Computed values

Compound; Symmetry; System; Method; Remark; VBM depth below vacuum [eV]; expt.
monoclinic Hf2ZrS6; C2/m; ultrathin sheet, 2 layers; PBE+D3(BJ); -; 6.33; -
orthorhombic Li2GeO3; Cmc2_1; (1 0 0) surface, 4.8 Å film; HSE06@PBE; -; 7.42; -
zinc-blende InP; F-43m; (110) surface, 4.2 Å film; r2SCAN; -; 5.61; ionisation energy = 5.68 eV (single crystal, (110) face, photoelectric threshold)
rock salt CsF; Fm-3m; (1 1 0) surface, 6.3 Å film; LDA; -; 5.32; -
monoclinic BiSb3Se2Te4; Pm; ultrathin sheet, 2 layers; rev-vdW-DF2; doubtful; 3.68; -
fluorite CdF2; Fm-3m; (1 1 0) surface, 3.8 Å film; r2SCAN+D3(BJ); -; 8.14; CdF2 (Fm-3m): ionisation energy = 11.7 eV (photoemission threshold, UPS)
10H-PbI2; -; ultrathin sheet, 2 layers; PBE0@PBE; -; 7.09; -
rock salt CsCl; Fm-3m; (0 0 1) surface, 10.3 Å film; PBEsol; -; 5.83; CsCl (Pm-3m): ionisation energy = 7.71 eV (photoelectric threshold)